Calculated properties

- Au3Ho in Pmmn: r2SCAN bulk modulus 118 GPa
- MoInO4 in Cmmm: r²SCAN+rVV10 bulk modulus 214 GPa
- BaGe3 in P63/mmc: r²SCAN+rVV10 bulk modulus 37 GPa
- FeCuSr2O3S in P4/nmm: r2SCAN bulk modulus 101 GPa
- GaCd2AgO4 in I-42m: r2SCAN bulk modulus 104 GPa
- double perovskite MnNiLa2O6 in P21/c: r²SCAN+U bulk modulus 167 GPa
- Pt7Mn in Fm-3m: r2SCAN bulk modulus 249 GPa
- VZrN in P4/nmm: r2SCAN bulk modulus 233 GPa
- BaPb(BO3)2 in R-3: r2SCAN bulk modulus 96 GPa
- Ga4Ti3 in I4/mmm: r2SCAN bulk modulus 120 GPa
- MoZrN in P4/nmm: LDA bulk modulus 276 GPa
- Cu2Ti in Cmcm: r2SCAN bulk modulus 150 GPa